With r2SCAN, we obtain for cubic NaRa2O6Cl in Fm-3m, cubic a density of 7.231 g/cm³, a mean distance to the nearest neighbour of 2.020 Å, a lattice constant a of 8.228 Å and a mean distance from the Cl site to its 6 nearest neighbours of 1.704 Å.
With r2SCAN, we obtain for Ga3InNAs3 in Amm2 a density of 5.562 g/cm³, a mean distance to the nearest neighbour of 2.286 Å, a lattice constant a of 3.894 Å, a lattice constant b of 7.822 Å, a lattice constant c of 11.03 Å and a mean distance from the In site to its 4 nearest neighbours of 2.510 Å.